DFT results

Formula	Symmetry	System	Functional	Remark	Result
a-HfO2-coated a-Al2O3	-	O atom (bonded to 4 Hf at 2.11 to 2.53 Å; 4.5 Å from the defect's centre; 3.4 Å into the amorphous HfO2 from the interface) at an O vacancy (charge +2; 4.1 Å into the amorphous HfO2 from the interface) in a stack	HSE06 ΔSCF	atoms' shifts narrowly missed their lab check; one small model of the interface	O 1s BE shift (reference: mean peak position inside the amorphous HfO2, defect absent) 0.02 eV
underdense amorphous InGaZnO4 of density 5.53 g/cm³	-	O atom (neighbours Zn at 1.91 Å (which has 4 O), Zn at 2.04 Å (4 O), In at 2.18 Å (6 O), In at 2.25 Å (5 O)), non-defective cell, melt-quench realization 1	r2SCAN ΔSCF	not checked against measurements; a learned potential made the glass	O 1s core-level binding energy shift relative to the O average in the defect-free film -0.33 eV
clean (110) surface of tantalum	-	O atom (in C2H5O; bonded to C, and to 3 Ta of the surface) of reacted EtOH (split into C2H5O (on Ta) and H (on Ta)), surface coverage 0.81 nm⁻²	PBEsol ΔSCF on r2SCAN+rVV10 geometries	not checked against measurements; other products may be lower	core-level O 1s binding-energy shift (relative to O bonded to H and C in gaseous EtOH, after adding the adsorbate-free surface's work function) -1.47 eV
a-In–Ga–Zn–O with cation ratio In:Ga:Zn = 2:1:1	-	O atom (of a hydroxyl; neighbours In at 2.24 Å (which has 5 O), In at 2.29 Å (6 O), In at 2.31 Å (5 O); H at 0.986 Å; 0.99 Å from the defect) at an O vacancy holding two H (charge +2; as one H on metal and a hydroxyl; the missing O was bonded to 1 In, 1 Ga and 1 Zn; nearest metals Ga at 1.8 Å, Zn at 2.1 Å, In at 2.1 Å, Ga at 3.0 Å and Zn at 3.6 Å)	r2SCAN ΔSCF	a learned potential made the glass; includes a lasting rearrangement of the glass; without the cell's charged background, about 0.2 eV higher per unit of positive charge	O 1s core-level binding energy shift relative to the O average in the defect-free film 1.21 eV
monoclinic HfO2(010) slab contacted on both sides by TiN(001)	-	O atom (bonded to 2 Hf at 1.97 to 2.10 Å and 1 Ti at 2.08 Å; 3.0 Å from the defect's centre; 2.0 Å into the monoclinic HfO2(010) from the electrode's outer plane) at interstitial F (2.0 Å into the monoclinic HfO2(010) from the electrode's outer plane) in a stack	LAK ΔSCF on r2SCAN geometries	atoms' shifts narrowly missed their lab check; one small model of the interface; the stack has a lower, rebuilt form; includes a wider rearrangement of the stack; atoms move off their sites; the shift's zero is unsure by a few tenths of an eV	O 1s binding energy minus its mean over atoms 3 to 5.5 Å from the metal in monoclinic HfO2(010) without the defect -0.53 eV
TaN(001)/a-HfO2/TaN(001) stack with 4.8 extra O atoms per nm²	-	O atom (bonded to 3 Hf at 2.00 to 2.13 Å; 2.4 Å from the defect's centre; 4.1 Å into the amorphous HfO2 from the electrode's outer plane) at interstitial O (2.2 Å into the amorphous HfO2 from the electrode's outer plane) in a stack	LAK ΔSCF on r2SCAN geometries	atoms' shifts narrowly missed their lab check; one small model of the interface; the stack has a lower, rebuilt form; the shift's zero is unsure by a few tenths of an eV	ΔEB(O 1s) relative to the mean EB 3 to 5.5 Å from the metal in amorphous HfO2 without the defect 0.11 eV
clean (111) surface of rhodium	-	O atom (in CHO2; bonded to C, and to Rh of the surface) of reacted HCOOH (split into CHO2 (on Rh) and H (on Rh)), surface coverage 1.01 nm⁻²	PBEsol ΔSCF on r2SCAN+rVV10 geometries	not checked against measurements; other products may be lower	ΔEB(O 1s) relative to C-bonded O in HCOOH gas with the surface's pre-adsorption work function added -2.62 eV
a-In-Ga-O (cation ratio In:Ga = 2:1)	-	O atom (neighbours Ga at 1.80 Å (which has 4 O), Ga at 1.81 Å (4 O); 1.99 Å from the defect) at an O vacancy (charge 0; the missing O was bonded to 2 In and 1 Ga; nearest metals In at 1.7 Å, In at 1.7 Å, Ga at 2.6 Å, Ga at 3.1 Å and Ga at 3.3 Å)	HSE06 ΔSCF on r2SCAN geometries	not checked against measurements; a learned potential made the glass; it may ionize in a larger cell	O 1s core-level binding energy shift relative to the O average in the defect-free film -0.71 eV
beta-gallium sesquioxide	-	substitutional P on the Ga site (PGa), charge +2, on the Ga site with 4 O at 1.84 to 1.87 Å, atom: O with 1 P at 1.55 Å and 1 Ga at 2.14 Å, 1.6 Å from the defect	r2SCAN ΔSCF	such values missed their lab check	O 1s XPS chemical shift vs. the equivalent site in the defect-free crystal 1.76 eV; O 1s BE shift referenced to the mean over O sites in the pristine host 1.87 eV; initial-state O 1s binding-energy shift with respect to the corresponding site in the pristine crystal 1.24 eV; final-state term of the O 1s CLS (referenced to the equivalent site in the defect-free bulk) 0.52 eV
a-In–Ga–Zn–O with cation ratio In:Ga:Zn = 5:1:3	-	O atom (neighbours In at 2.13 Å (which has 6 O), In at 2.25 Å (5 O), In at 2.28 Å (6 O), In at 2.30 Å (6 O)), non-defective cell, melt-quench realization 2	HSE06 ΔSCF on r2SCAN geometries	not checked against measurements; a learned potential made the glass	O 1s core-level binding energy shift relative to the O average in the defect-free film -0.59 eV
Mo(110), with half a layer of O in threefold hollows (2×1)	-	O atom (in CH3O3S; bonded to S; accepting an H bond from O) of reacted MeSO3H (split into CH3O3S (on Mo) and H (on O)), coverage 0.89 per nm²	r2SCAN ΔSCF on r2SCAN+rVV10 geometries	not checked against measurements; other products may be lower	core-level O 1s binding-energy shift (relative to O bonded to S in gaseous MeSO3H, after adding the adsorbate-free surface's work function) -0.89 eV; initial-state part of the O 1s shift (relative to O bonded to S in gaseous MeSO3H, after adding the adsorbate-free surface's work function) 1.34 eV; final-state (screening) part of the O 1s shift (relative to O bonded to S in gaseous MeSO3H, after adding the adsorbate-free surface's work function) -2.23 eV
alpha-quartz silicon(IV) oxide	-	substitutional F on the O site neighboring substitutional Hf on the Si site (FO–HfSi), charge +1, atom: O with 1 Si at 1.62 Å and 1 Hf at 1.89 Å, 1.9 Å from the defect	r2SCAN ΔSCF	such values missed their lab check	EB(O 1s) − EB(O 1s, perfect crystal) -0.05 eV; O 1s BE shift due to initial-state effects, relative to the perfect lattice 0.60 eV; final-state term of the O 1s CLS (referenced to the defect-free bulk) -0.65 eV
m-hafnium(IV) oxide	-	H in an interstitial position (H_i), charge +1, atom: O with 1 H at 0.98 Å and 3 Hf at 2.18 to 2.28 Å, 1.0 Å from the defect	HSE06 ΔSCF on r2SCAN geometries	such values missed their lab check; r2SCAN's shift here is over 25% off that measured for like bonds	O 1s XPS chemical shift vs. the equivalent site in the defect-free crystal 2.58 eV; O 1s BE shift referenced to the mean over O sites in the pristine host 2.32 eV
rutile SnO2	P42/mnm	W on Sn's site, charge +2, atom: O with 1 W at 1.93 Å and 2 Sn at 2.17 to 2.18 Å, 1.9 Å from the defect	r2SCAN ΔSCF	such values missed their lab check	EB(O 1s) − EB(O 1s, perfect crystal) 1.16 eV; O 1s BE shift due to initial-state effects, relative to the perfect lattice 1.52 eV; final-state term of the O 1s CLS (referenced to the defect-free bulk) -0.36 eV
m-HfO2(001) on a-SiO2	-	O atom (bonded to 1 Si at 1.64 Å and 2 Hf at 2.00 to 2.35 Å; 3.4 Å from the defect's centre; at the interface) at an O vacancy (charge 0; 0.2 Å into the monoclinic HfO2 from the interface) in a stack	PBEsol ΔSCF on HSE06 geometries	atoms' shifts narrowly missed their lab check; one small model of the interface	XPS binding-energy shift of O 1s from the same atom's defect-free value 0.05 eV; initial-state component of the O 1s CLS vs. the same atom in the defect-free cell 0.05 eV; contribution of final-state screening to the oxygen 1s XPS shift compared with the same atom without the defect 0.00 eV
Si(001)–SiO2 interface	-	O atom (bonded to 2 Si at 1.61 to 1.63 Å with an angle of 137°; 0.3 Å into the Si from the interface) in a stack	PBEsol ΔSCF on HSE06 geometries	atoms' shifts narrowly missed their lab check; one small model of the interface; includes this model's interface dipole	O 1s chemical shift from the average binding energy in the bulk-like region of the amorphous SiO2 -0.99 eV; initial-state contribution to the O 1s core-level shift relative to the mean line inside the amorphous SiO2 -0.05 eV; electronic relaxation contribution to the O 1s BE shift from the average over interior oxygen atoms of the amorphous SiO2 -0.94 eV
a-In–Ga–Zn–O with cation ratio In:Ga:Zn = 4:1:1	-	O atom (neighbours Ga at 1.88 Å (which has 4 O), Zn at 1.94 Å (4 O), In at 2.22 Å (5 O), In at 2.52 Å (6 O); 2.63 Å from the defect) at an O vacancy holding one H (charge +1; as H on metal; the missing O was bonded to 2 In, 1 Ga and 1 Zn; nearest metals Ga at 2.0 Å, Zn at 2.2 Å, In at 2.4 Å, In at 2.6 Å and In at 2.8 Å)	LAK ΔSCF on r2SCAN geometries	not checked against measurements; a learned potential made the glass; without the cell's charged background, about 0.2 eV higher per unit of positive charge	O 1s core-level binding energy shift relative to the O average in the defect-free film 0.90 eV
La-doped HfO2/SiO2 on Si(001)	-	O atom (bonded to 1 Si at 1.59 Å and 1 Hf at 1.99 Å with an angle of 140°; 2.5 Å into the amorphous SiO2 from the SiO2/HfO2 interface nearest the channel's lower face) in a stack	PBEsol ΔSCF on HSE06 geometries	atoms' shifts narrowly missed their lab check; one small model of the interface	O 1s XPS chemical shift referenced to the mean line in the interior of the amorphous SiO2 above the channel -1.64 eV; ΔE_init(O 1s) relative to the mean binding energy inside the a-SiO2 on the channel's upper face -1.08 eV; total minus initial-state O 1s core-level shift, both relative to the mean line inside the amorphous SiO2 on the channel's upper face -0.56 eV
hexagonal La2O3	P-3m1	Zr on La's site, charge +1, atom: O with 1 Zr at 2.06 Å, 3 La at 2.41 to 2.44 Å and 1 O at 2.63 Å, 2.1 Å from the defect	PBEsol ΔSCF on r2SCAN geometries	such values missed their lab check	O 1s XPS chemical shift vs. the equivalent site in the defect-free crystal 0.48 eV; O 1s BE shift referenced to the mean over O sites in the pristine host 0.61 eV
SiO2 on 4H-SiC(11-20)	-	O atom (bonded to 1 C at 1.37 Å and 1 Si at 1.66 Å with an angle of 114°; bonded to the added C; 2.8 Å into the amorphous SiO2 from the interface) at interstitial C (charge +2; 3.9 Å into the amorphous SiO2 from the interface) in a stack	r2SCAN ΔSCF on HSE06 geometries	atoms' shifts narrowly missed their lab check; one small model of the interface; includes a wider rearrangement of the stack; not converged with the cell's size	O 1s BE shift (reference: mean peak position inside the amorphous SiO2, defect absent) 0.83 eV
a-In–Ga–Zn–O with cation ratio In:Ga:Zn = 1:3:6	-	O atom (neighbours Ga at 1.86 Å (which has 4 O), Zn at 1.92 Å (3 O), Zn at 2.13 Å (4 O), In at 2.29 Å (6 O); 2.5 Å from the defect) at an O vacancy (charge +2; the missing O was bonded to 1 Ga and 3 Zn; nearest metals Zn at 2.2 Å, Ga at 2.5 Å, Zn at 2.6 Å, Zn at 2.7 Å and Zn at 3.4 Å)	LAK ΔSCF on r2SCAN geometries	not checked against measurements; a learned potential made the glass; without the cell's charged background, about 0.2 eV higher per unit of positive charge	O 1s core-level binding energy shift relative to the O average in the defect-free film 0.87 eV
o-Hf0.5Zr0.5O2(100) on a-SiO2	-	O atom (bonded to 1 Si at 1.61 Å and 1 Zr at 2.06 Å with an angle of 122°; 2.5 Å from the defect's centre; 0.5 Å into the amorphous SiO2 from the interface) at an O vacancy (charge -2; 1.8 Å into the orthorhombic Hf0.5Zr0.5O2 from the interface) in a stack	PBEsol ΔSCF on HSE06 geometries	atoms' shifts narrowly missed their lab check; one small model of the interface; the alloy is an ordered stand-in	XPS binding-energy shift of O 1s from the same atom's defect-free value -0.40 eV; initial-state component of the O 1s CLS vs. the same atom in the defect-free cell -0.23 eV; contribution of final-state screening to the oxygen 1s XPS shift compared with the same atom without the defect -0.17 eV
amorphous Al2O3 between Mo(110) electrodes with 6.2 more O per nm²	-	O atom (bonded to 4 Al at 1.79 to 2.13 Å; 3.4 Å into the amorphous Al2O3 from the electrode's outer plane) in a stack	LAK ΔSCF on r2SCAN geometries	atoms' shifts narrowly missed their lab check; one small model of the interface; the stack has a lower, rebuilt form; the shift's zero is unsure by a few tenths of an eV	EB − ⟨EB⟩ for O 1s (average taken in amorphous Al2O3, 3–5.5 Å from the metal) 0.30 eV
a-In–Ga–Zn–O with cation ratio In:Ga:Zn = 4:2:3	-	O atom (neighbours Ga at 1.86 Å (which has 4 O), Zn at 1.92 Å (4 O), Zn at 2.05 Å (5 O); 2.64 Å from the defect) at an O vacancy holding one H (charge -1; as H on metal; the missing O was bonded to 1 In, 1 Ga and 1 Zn; nearest metals Zn at 1.8 Å, In at 1.8 Å, In at 2.8 Å, In at 2.9 Å and Ga at 3.1 Å)	r2SCAN ΔSCF	not checked against measurements; a learned potential made the glass; metals trap two of the electrons, and in HSE06 such forms are almost never as stable as charge +1; without the cell's charged background, about 0.2 eV higher per unit of positive charge	O 1s core-level binding energy shift relative to the O average in the defect-free film -0.38 eV
Al2O3 film on the Al0.25Ga0.75N(0001) substrate	-	O atom (bonded to 4 Al at 1.78 to 2.15 Å; 2.4 Å from the defect's centre; 4.9 Å into the amorphous Al2O3 from the interface at the Ga face (0001) of Al0.25Ga0.75N) at an O vacancy (charge 0; 3.9 Å into the amorphous Al2O3 from the interface at the N face (000-1) of Al0.25Ga0.75N) in a stack	PBEsol ΔSCF on HSE06 geometries	atoms' shifts narrowly missed their lab check; one small model of the interface; the glass has partly ordered	O 1s BE shift (reference: mean peak position inside the amorphous Al2O3, defect absent) -0.25 eV; O 1s core-level shift in the initial-state approximation, relative to the average for atoms inside the amorphous Al2O3 in the absence of the defect 0.09 eV; final-state contribution to the O 1s core-level shift relative to the mean line inside defect-free amorphous Al2O3 -0.34 eV
alpha-Al2O3	R-3c	interstitial O next to interstitial O, charge -2, atom: O with 1 O at 1.42 Å and 2 Al at 1.81 Å, part of the defect	PBEsol ΔSCF on r2SCAN geometries	such values missed their lab check	EB(O 1s) − EB(O 1s, perfect crystal) 1.06 eV
a-Ga-Zn-O (cation ratio Ga:Zn = 1:1)	-	O atom (of a hydroxyl; neighbours Ga at 1.87 Å (which has 4 O), Ga at 2.06 Å (5 O); H at 0.972 Å; 0.97 Å from the defect) at interstitial H (charge +1; as a hydroxyl; nearest metals Ga at 2.4 Å, Ga at 2.4 Å, Ga at 2.9 Å, Ga at 3.1 Å and Ga at 3.7 Å)	HSE06 ΔSCF on r2SCAN geometries	a learned potential made the glass; without the cell's charged background, about 0.2 eV higher per unit of positive charge	O 1s core-level binding energy shift relative to the O average in the defect-free film 1.78 eV
a-In–Ga–Zn–O with cation ratio In:Ga:Zn = 2:2:1	-	O atom (of a hydroxyl; neighbours In at 2.22 Å (which has 5 O), In at 2.28 Å (6 O), In at 2.42 Å (5 O); H at 0.973 Å; 0.97 Å from the defect) at interstitial H (charge +1; as a hydroxyl; nearest metals In at 2.6 Å, In at 2.8 Å, In at 2.9 Å, In at 3.0 Å and Ga at 3.1 Å)	LAK ΔSCF on r2SCAN geometries	a learned potential made the glass; without the cell's charged background, about 0.2 eV higher per unit of positive charge	O 1s core-level binding energy shift relative to the O average in the defect-free film 1.66 eV
o-phase Hf0.5Zr0.5O2 with W(001) top and bottom electrodes and 6.0 added O per nm²	-	O atom (bonded to 2 Hf at 2.03 to 2.12 Å and 1 Zr at 2.21 Å; 4.6 Å into the orthorhombic Hf0.5Zr0.5O2 from the electrode's outer plane that the polarization points towards) in a stack	r2SCAN ΔSCF	atoms' shifts narrowly missed their lab check; one small model of the interface; the stack has a lower, rebuilt form; the shift's zero is unsure by a few tenths of an eV	O 1s BE shift (vs. mean line in orthorhombic Hf0.5Zr0.5O2, 3–5.5 Å from the metal) -0.27 eV
bixbyite diindium trioxide	Ia-3, cubic	substitutional Na on the In site (NaIn), charge -2, on the In site with 6 O at 2.18 Å, atom: O with 3 In at 2.07 to 2.16 Å and 1 Na at 2.34 Å, 2.3 Å from the defect	HSE06 ΔSCF on r2SCAN geometries	such values missed their lab check	EB(O 1s) − EB(O 1s, perfect crystal) -1.30 eV